Calculated properties

crystal, symmetry, system, method, remark, result
Sc2SiO5, "I41/amd, tetragonal", holes, HSE06 + SOC, -, S at carrier concentration 1e+18 cm⁻³ and T = 300 K 695 μV K⁻¹; S at carrier concentration 1e+19 cm⁻³ and T = 300 K 497 μV K⁻¹; S at carrier concentration 1e+20 cm⁻³ and T = 300 K 307 μV K⁻¹; S at carrier concentration 1e+21 cm⁻³ and T = 300 K 148 μV K⁻¹
Bi4GeS7, Cm, electrons, r2SCAN + SOC, "The undoped crystal's own electrons and holes change the coefficient by 10 μV/K or more up to 10¹⁹ per cm³ at 600 K and up to 10¹⁹ at 900 K, and the second set's often at heavier doping and lower temperature too. Those values hang on the gap, and on giving electrons and holes the same relaxation time. r2SCAN usually makes a gap too narrow. HSE06 gives these bands a gap of 0.56 eV", S at carrier concentration 1e+18 cm⁻³ and T = 300 K -334 μV K⁻¹; S at carrier concentration 1e+19 cm⁻³ and T = 300 K -155 μV K⁻¹; S at carrier concentration 1e+20 cm⁻³ and T = 300 K -48 μV K⁻¹
CuAsS2, Pnma, holes, r2SCAN + SOC, "The undoped crystal's own electrons and holes change the coefficient by 10 μV/K or more up to 10¹⁹ per cm³ at 600 K and up to 10²⁰ at 900 K, and the second set's often at heavier doping and lower temperature too. Those values, of which some even have their sign reversed, hang on the gap, and on giving electrons and holes the same relaxation time. r2SCAN usually makes a gap too narrow. HSE06 gives these bands a gap of 1.15 eV", S at carrier concentration 1e+18 cm⁻³ and T = 300 K 546 μV K⁻¹; S at carrier concentration 1e+19 cm⁻³ and T = 300 K 348 μV K⁻¹; S at carrier concentration 1e+20 cm⁻³ and T = 300 K 154 μV K⁻¹; S at carrier concentration 1e+21 cm⁻³ and T = 300 K 69 μV K⁻¹
SrPdPt2O6, "Cmmm, orthorhombic", electrons, r2SCAN + SOC, "The undoped crystal's own electrons and holes change the coefficient by 10 μV/K or more up to 10¹⁸ per cm³ at 300 K, up to 10²⁰ at 600 K and up to 10²⁰ at 900 K, and the second set's often at heavier doping and lower temperature too. Those values, of which some even have their sign reversed, hang on the gap, and on giving electrons and holes the same relaxation time. r2SCAN usually makes a gap too narrow. HSE06 gives these bands a gap of 1.67 eV", S at carrier concentration 1e+18 cm⁻³ and T = 300 K -602 μV K⁻¹; S at carrier concentration 1e+19 cm⁻³ and T = 300 K -417 μV K⁻¹; S at carrier concentration 1e+20 cm⁻³ and T = 300 K -223 μV K⁻¹; S at carrier concentration 1e+21 cm⁻³ and T = 300 K -65 μV K⁻¹
Ag2CdSiTe4, "I-42m, tetragonal", electrons, r2SCAN + SOC, "The undoped crystal's own electrons and holes change the coefficient by 10 μV/K or more up to 10¹⁸ per cm³ at 900 K, and the second set's often at heavier doping and lower temperature too. Those values hang on the gap, and on giving electrons and holes the same relaxation time. r2SCAN usually makes a gap too narrow. HSE06 gives these bands a gap of 0.90 eV", S at carrier concentration 1e+18 cm⁻³ and T = 300 K -196 μV K⁻¹; S at carrier concentration 1e+19 cm⁻³ and T = 300 K -75 μV K⁻¹; S at carrier concentration 1e+20 cm⁻³ and T = 300 K -61 μV K⁻¹
Sr2Ca3P4, "P21/c, monoclinic", electrons, HSE06 + SOC, -, S at carrier concentration 1e+18 cm⁻³ and T = 300 K -708 μV K⁻¹; S at carrier concentration 1e+19 cm⁻³ and T = 300 K -509 μV K⁻¹; S at carrier concentration 1e+20 cm⁻³ and T = 300 K -312 μV K⁻¹; S at carrier concentration 1e+21 cm⁻³ and T = 300 K -116 μV K⁻¹
K3Nb3O6(BO3)2, "P31m, trigonal", holes, HSE06 + SOC, -, S at carrier concentration 1e+18 cm⁻³ and T = 300 K 750 μV K⁻¹; S at carrier concentration 1e+19 cm⁻³ and T = 300 K 552 μV K⁻¹; S at carrier concentration 1e+20 cm⁻³ and T = 300 K 355 μV K⁻¹; S at carrier concentration 1e+21 cm⁻³ and T = 300 K 168 μV K⁻¹
CdSeO4·H2O, "P21/c, monoclinic", holes, r2SCAN + SOC, -, S at carrier concentration 1e+18 cm⁻³ and T = 300 K 635 μV K⁻¹; S at carrier concentration 1e+19 cm⁻³ and T = 300 K 437 μV K⁻¹; S at carrier concentration 1e+20 cm⁻³ and T = 300 K 243 μV K⁻¹; S at carrier concentration 1e+21 cm⁻³ and T = 300 K 76 μV K⁻¹
RbF·H2O, "Pnma, orthorhombic", holes, r2SCAN + SOC, "The holes are so heavy that they may hop rather than move in bands, which the calculation assumes", S at carrier concentration 1e+18 cm⁻³ and T = 300 K 815 μV K⁻¹; S at carrier concentration 1e+19 cm⁻³ and T = 300 K 616 μV K⁻¹; S at carrier concentration 1e+20 cm⁻³ and T = 300 K 418 μV K⁻¹; S at carrier concentration 1e+21 cm⁻³ and T = 300 K 221 μV K⁻¹
GeSi7O16, P3121, holes, r2SCAN + SOC, "The holes are so heavy that they may hop rather than move in bands, which the calculation assumes", S at carrier concentration 1e+18 cm⁻³ and T = 300 K 758 μV K⁻¹; S at carrier concentration 1e+19 cm⁻³ and T = 300 K 560 μV K⁻¹; S at carrier concentration 1e+20 cm⁻³ and T = 300 K 363 μV K⁻¹; S at carrier concentration 1e+21 cm⁻³ and T = 300 K 177 μV K⁻¹
C40 CrSi2, -, electrons, HSE06 + SOC, -, S at carrier concentration 1e+18 cm⁻³ and T = 300 K -624 μV K⁻¹; S at carrier concentration 1e+19 cm⁻³ and T = 300 K -426 μV K⁻¹; S at carrier concentration 1e+20 cm⁻³ and T = 300 K -234 μV K⁻¹; S at carrier concentration 1e+21 cm⁻³ and T = 300 K -84 μV K⁻¹
Sr2MgGe2O7 melilite, -, holes, HSE06 + SOC, "The holes are so heavy that they may hop rather than move in bands, which the calculation assumes", S at carrier concentration 1e+18 cm⁻³ and T = 300 K 826 μV K⁻¹; S at carrier concentration 1e+19 cm⁻³ and T = 300 K 628 μV K⁻¹; S at carrier concentration 1e+20 cm⁻³ and T = 300 K 430 μV K⁻¹; S at carrier concentration 1e+21 cm⁻³ and T = 300 K 236 μV K⁻¹
Ga(SO4)F, "C2/c, monoclinic", electrons, r2SCAN + SOC, -, S at carrier concentration 1e+18 cm⁻³ and T = 300 K -407 μV K⁻¹; S at carrier concentration 1e+19 cm⁻³ and T = 300 K -216 μV K⁻¹; S at carrier concentration 1e+20 cm⁻³ and T = 300 K -70 μV K⁻¹
SnGeO3, "R-3, rhombohedral", electrons, r2SCAN + SOC, -, S at carrier concentration 1e+18 cm⁻³ and T = 300 K -637 μV K⁻¹; S at carrier concentration 1e+19 cm⁻³ and T = 300 K -439 μV K⁻¹; S at carrier concentration 1e+20 cm⁻³ and T = 300 K -242 μV K⁻¹; S at carrier concentration 1e+21 cm⁻³ and T = 300 K -64 μV K⁻¹
In2Si2O7, "C2/m, monoclinic", electrons, r2SCAN + SOC, -, S at carrier concentration 1e+18 cm⁻³ and T = 300 K -370 μV K⁻¹; S at carrier concentration 1e+19 cm⁻³ and T = 300 K -183 μV K⁻¹; S at carrier concentration 1e+20 cm⁻³ and T = 300 K -54 μV K⁻¹
In2SiS3, "P-1, triclinic", holes, HSE06 + SOC, -, S at carrier concentration 1e+18 cm⁻³ and T = 300 K 452 μV K⁻¹; S at carrier concentration 1e+19 cm⁻³ and T = 300 K 256 μV K⁻¹; S at carrier concentration 1e+20 cm⁻³ and T = 300 K 83 μV K⁻¹; S at carrier concentration 1e+21 cm⁻³ and T = 300 K 17 μV K⁻¹